Simulation summary

Calculations on a surface Al atom (bonded to 3 O, and to C of the adsorbate; 0.4 Å above the adsorbate-free surface's top heavy atom) beside intact adsorbed ZrCp(NMe2)3 on clean (0001) face of Al₂O₃ in the alpha phase (coverage = 0.73/nm2) with HSE06 ΔSCF on r2SCAN+rVV10 geometries (remark: its lab check passed, but had no case like this; partly dissociated, with a bond stretched by over 18%; its calibration, in a metal, may not carry over; at best metastable, as a reacted form is lower) yield an Al 2p3/2 core ionization energy (relative to the vacuum level of the surface with no adsorbate, calibrated using one experimental peak) of 78.20 eV.

With r2SCAN, we obtain for an O atom (bonded to 1 In, 1 Ga and 1 Zn; 2.65 Å from the defect) at interstitial H (charge -1; as H on metal; nearest metals Ga at 1.7 Å, In at 2.1 Å, In at 2.4 Å, Zn at 2.8 Å and In at 3.0 Å) in amorphous In-Ga-Zn oxide (In:Ga:Zn = 1:2:1) (remark: not checked against measurements; a learned potential made the glass; usually not the lowest form at this charge; includes a lasting rearrangement of the glass; without the cell's charged background, about 0.2 eV higher per unit of positive charge; with the core hole its sign may differ) an initial-state O 1s binding energy relative to the average for oxygen in the defect-free film of -0.19 eV and an initial-state O 1s core-level shift (CLS) from the same atom's binding energy in the pristine structure of -0.14 eV.

Calculations on a substitutional tungsten impurity at the aluminum site in YAG (yttrium aluminium garnet) (at the 16a Wyckoff position with 6 O nearest neighbours, average distance 1.92 Å) with DD-RSH-CAM (remark: spin-orbit coupling matters here, and is left out; less sure for a partly filled d or f shell; the carriers may be the host's own; a charge may not be stable; the host's gap may be too wide) yield a (0/-1) defect level above the top of the valence band of 7.47 eV and a (0/-1) defect level below the bottom of the conduction band of 0.61 eV.

Calculations on a substitutional nitrogen impurity at the oxygen site adjacent to a substitutional magnesium impurity at the silicon site in quartz (silicon(IV) oxide) (P3₂21) (charge +1, spin 1, about C1 symmetry, nucleus: Mg with 4 O at 1.84 to 2.19 Å, part of the defect, 3.49 Å from the atom with the most spin) with r2SCAN on HSE06 geometries yield an e²qQ/h for ²⁵Mg of 22.3 MHz and a net spin within the atom's Voronoi cell of 0.000 electrons.

With r2SCAN, we obtain for a Ga atom (bonded to 4 O; 3.04 Å from the defect) at an O vacancy holding two H (charge +2; as one H on metal and a hydroxyl; the missing O was bonded to 4 Ga; nearest metals Ga at 1.8 Å, Ga at 2.0 Å, Ga at 2.2 Å, Ga at 2.2 Å and Ga at 3.3 Å) in amorphous In-Ga oxide (In:Ga = 1:2) (remark: such values missed their lab check; a learned potential made the glass) a gallium-71 quadrupolar coupling C_Q of 11.6 MHz and an EFG asymmetry parameter η of 0.38.

Calculations on an O vacancy in amorphous Ga-Zn oxide (Ga:Zn = 1:5) (150-atom sample no. 4) with HSE06 (relaxed in HSE06) + transition-state theory with r2SCAN prefactors (remark: a learned potential made the glass; not checked against measurements) yield a lg(D / cm² s⁻¹) at 100 °C for q = +2 of -20.3, a lg(D / cm² s⁻¹) at 200 °C for q = +2 of -16.1, a lg(D / cm² s⁻¹) at 300 °C for q = +2 of -13.5 and a lg(D / cm² s⁻¹) at 400 °C for q = +2 of -11.6.

Calculations on the reaction Rh(acac)3* → Rh(CH3C(O)CHC(CH2)O)(acac)2* + H* on Rh(111) precovered with 23.5 B per nm² (1.57 nm² cell, acac: acetylacetonate) with harmonic transition-state theory on rev-vdW-DF2 (remark: this method missed its lab check on clean surfaces' barriers; the layer has a lower arrangement that the search missed; the surface itself rearranges; the search may have missed a lower arrangement of the layer) yield a log10 γ at 300 °C, γ = reaction probability per gas-surface collision of -1.5.

Calculations on gaseous W(CO)5(PH3) (name: pentacarbonyl(phosphine)tungsten) with ωB97X-D3(BJ) yield a maximum C-W-P angle of 180 °.